DFT results

Compound	Case	Functional	Remark	Result
reaction of HF with Ge(OH)$_2$(GeH$_3$)$_2$ in water to give GeH$_4$ and GeF(OH)$_2$(GeH$_3$)	in pure water, 1 M undissociated molecules, continuum solvation only	PBE0-D3(BJ)/SMD//B3LYP-D4	checked against only a few measurements; the continuum hydrates HF too weakly	Gibbs free energy of reaction at 25 °C -43.6 kJ mol⁻¹
reaction of HF with SiHF$_3$ in water to give SiF$_4$ and H$_2$	in pure water, 1 M undissociated molecules, continuum solvation only	PBE0-D3(BJ)/SMD//B3LYP-D4	checked against only a few measurements; the continuum hydrates HF too weakly	Gibbs free energy of reaction at 25 °C -89.9 kJ mol⁻¹
reaction of Si(NH$_2$)$_4$ with H$_2$O in water to give NH$_3$ and Si(OH)(NH$_2$)$_3$	in pure water, 1 M undissociated molecules, continuum solvation only	PBE0-D3(BJ)/SMD//B3LYP-D4	checked against only a few measurements	Gibbs free energy of reaction at 25 °C -48.8 kJ mol⁻¹
the aqueous reaction HF + Y(OH)2(OY(OH)2(H2O))(H2O) → YF(OH)2(H2O) + Y(OH)3(H2O)	undissociated molecules at 1 mol/L in pure water, no explicit solvent	ωB97M-V/C-PCM//B3LYP-D4	checked against only a few measurements	Gibbs free energy of reaction at 25 °C -15.6 kJ mol⁻¹
reaction of H$_2$O with GeF$_3$(GeH$_3$) in water to give GeH$_4$ and GeF$_3$(OH)	in pure water, 1 M undissociated molecules, continuum solvation only	ωB97M-V/C-PCM//B3LYP-D4	checked against only a few measurements	Gibbs free energy of reaction at 25 °C 16.8 kJ mol⁻¹
reaction of HF with Si(GeH$_3$)(SiH$_3$)$_2$(SiH$_2$OH) in water to give SiH$_2$F(OH) and SiH(GeH$_3$)(SiH$_3$)$_2$	in pure water, 1 M undissociated molecules, continuum solvation only	ωB97M-V/SMD//B3LYP-D4	checked against only a few measurements; the continuum hydrates HF too weakly	Gibbs free energy of reaction at 25 °C -137.3 kJ mol⁻¹; reaction electronic energy -127.2 kJ mol⁻¹
reaction of H$_2$O$_2$ with GaCl$_2$(NH$_2$)(H$_2$O) in water to give GaCl$_2$(ONH$_2$)(H$_2$O) and H$_2$O	in pure water, 1 M undissociated molecules, continuum solvation only	ωB97M-V/C-PCM//B3LYP-D4	checked against only a few measurements	Gibbs free energy of reaction at 25 °C -82.0 kJ mol⁻¹
the aqueous reaction Si(CH3)(OSiH3)3 + NH3 → Si(CH3)(NH2)(OSiH3)2 + SiH3(OH)	undissociated molecules at 1 mol/L in pure water, no explicit solvent	ωB97M-V/SMD//B3LYP-D4	checked against only a few measurements	Gibbs free energy of reaction at 25 °C 54.8 kJ mol⁻¹; reaction electronic energy 60.3 kJ mol⁻¹
reaction of SiHF(SiH$_3$)$_2$ with H$_2$O$_2$ in water to give H$_2$O and SiF(OH)(SiH$_3$)$_2$	in pure water, 1 M undissociated molecules, continuum solvation only	PBE0-D3(BJ)/SMD//B3LYP-D4	checked against only a few measurements	Gibbs free energy of reaction at 25 °C -425.4 kJ mol⁻¹
conversion of NH$_2$OH + W(O)$_2$(OH)(OW(O)$_2$(OH)) to W(O)$_2$(OH)(ONH$_2$) + W(O)$_2$(OH)$_2$ in water	in pure water, 1 M undissociated molecules, continuum solvation only	ωB97M-V/SMD//B3LYP-D4	checked against only a few measurements	Gibbs free energy of reaction at 25 °C -18.0 kJ mol⁻¹; reaction electronic energy -16.5 kJ mol⁻¹
aqueous reaction H2O2 + H14OSi9 (SMILES O[Si]12[SiH2][SiH]3[SiH2][SiH]([SiH2][SiH]1[SiH2]3)[SiH2]2) → H2O + H14O2Si9 (SMILES O[Si]12O[SiH2][SiH]3[SiH2][SiH]([SiH2][SiH]1[SiH2]3)[SiH2]2)	in pure water, 1 M undissociated molecules, continuum solvation only	PBE0-D3(BJ)/SMD//B3LYP-D4	checked against only a few measurements	Gibbs free energy of reaction at 25 °C -481.7 kJ mol⁻¹
the aqueous reaction H3PO4 + Ta(O)(OH)2(NHTa(O)(OH)2) → Ta(O)(OH)2(OP(O)(OH)2) + Ta(O)(OH)2(NH2)	undissociated molecules at 1 mol/L in pure water, no explicit solvent	PBE0-D3(BJ)/SMD//B3LYP-D4	checked against only a few measurements	Gibbs free energy of reaction at 25 °C -46.9 kJ mol⁻¹
reaction of H$_2$O$_2$ with SiH(SiH$_3$)(OSiH$_3$)$_2$ in water to give H$_2$O and Si(OH)(SiH$_3$)(OSiH$_3$)$_2$	in pure water, 1 M undissociated molecules, continuum solvation only	DLPNO-CCSD(T)/CBS//B3LYP-D4 plus ωB97M-V/SMD solvation	checked against only a few measurements	Gibbs free energy of reaction at 25 °C -460.5 kJ mol⁻¹
aqueous reaction HF + H13FSi9 (SMILES F[Si]12[SiH2][SiH]3[SiH2][SiH]([SiH2][SiH]1[SiH2]3)[SiH2]2) → H14F2Si9 (SMILES F[Si]1(F)[SiH2][SiH]2[SiH2][SiH2][SiH2][SiH]([SiH2]2)[SiH2]1)	in pure water, 1 M undissociated molecules, continuum solvation only	ωB97M-V/SMD//B3LYP-D4	checked against only a few measurements; the continuum hydrates HF too weakly	Gibbs free energy of reaction at 25 °C -105.1 kJ mol⁻¹; reaction electronic energy -134.9 kJ mol⁻¹
aqueous reaction HF + [Si(OH)3(OAl(OH)3)]⁻ → Si(OH)4 + [AlF(OH)3]⁻	in pure water, 1 M undissociated molecules, continuum solvation only	ωB97M-V/C-PCM//B3LYP-D4	checked against only a few measurements; continuum solvation is poor at so high a charge	Gibbs free energy of reaction at 25 °C -36.6 kJ mol⁻¹
the aqueous reaction H2O + SiH(SiH3)(OSiH3)2 → Si(OH)(SiH3)(OSiH3)2 + H2	undissociated molecules at 1 mol/L in pure water, no explicit solvent	PBE0-D3(BJ)/SMD//B3LYP-D4	checked against only a few measurements	Gibbs free energy of reaction at 25 °C -83.7 kJ mol⁻¹
the aqueous reaction H2O2 + SiH(OH)2(GeH3) → H2O + Si(OH)3(GeH3)	undissociated molecules at 1 mol/L in pure water, no explicit solvent	ωB97M-V/C-PCM//B3LYP-D4	checked against only a few measurements	Gibbs free energy of reaction at 25 °C -445.7 kJ mol⁻¹
reaction of HCl with SiF$_3$(NHSiH$_3$) in water to give SiF$_3$Cl and SiH$_3$(NH$_2$)	in pure water, 1 M undissociated molecules, continuum solvation only	ωB97M-V/SMD//B3LYP-D4	checked against only a few measurements	Gibbs free energy of reaction at 25 °C 1.3 kJ mol⁻¹; reaction electronic energy 3.2 kJ mol⁻¹
conversion of H$_2$O$_2$ + W(O)$_2$(OH)(OW(O)$_2$(OH)) to W(O)$_2$(OH)$_2$ + W(O)$_2$(OH)(OOH) in water	in pure water, 1 M undissociated molecules, continuum solvation only	r²SCAN-D4/SMD//B3LYP-D4	checked against only a few measurements	Gibbs free energy of reaction at 25 °C 9.4 kJ mol⁻¹
formation of B(NH$_2$)$_3$ and B(OH)$_2$(NH$_2$) from B(NH$_2$)$_2$(NHB(OH)(NH$_2$)) and H$_2$O in aqueous solution	in pure water, 1 M undissociated molecules, continuum solvation only	r²SCAN-D4/SMD//B3LYP-D4	checked against only a few measurements	Gibbs free energy of reaction at 25 °C -41.3 kJ mol⁻¹
the aqueous reaction HBr + In(OH)2(NH2)(H2O) → NH3 + InBr(OH)2(H2O)	undissociated molecules at 1 mol/L in pure water, no explicit solvent	PBE0-D3(BJ)/SMD//B3LYP-D4	checked against only a few measurements	Gibbs free energy of reaction at 25 °C -71.7 kJ mol⁻¹
conversion of H$_2$O$_2$ + Si(OH)$_3$(OSiF(OH)$_2$) to SiF(OH)$_2$(OOH) + Si(OH)$_4$ in water	in pure water, 1 M undissociated molecules, continuum solvation only	ωB97M-V/SMD//B3LYP-D4	checked against only a few measurements	Gibbs free energy of reaction at 25 °C 32.0 kJ mol⁻¹; reaction electronic energy 36.3 kJ mol⁻¹
reaction of Cl$_2$ with Ge(OH)$_2$(GeH$_3$)$_2$ in water to give GeH$_3$Cl and GeCl(OH)$_2$(GeH$_3$)	in pure water, 1 M undissociated molecules, continuum solvation only	ωB97M-V/SMD//B3LYP-D4	checked against only a few measurements	Gibbs free energy of reaction at 25 °C -321.3 kJ mol⁻¹; reaction electronic energy -322.0 kJ mol⁻¹
reaction of H$_2$O$_2$ with Ge(SiH$_3$)$_3$(OSiH$_3$) in water to give H$_2$O and Ge(SiH$_3$)$_2$(OSiH$_3$)$_2$	in pure water, 1 M undissociated molecules, continuum solvation only	PBE0-D3(BJ)/SMD//B3LYP-D4	checked against only a few measurements	Gibbs free energy of reaction at 25 °C -415.9 kJ mol⁻¹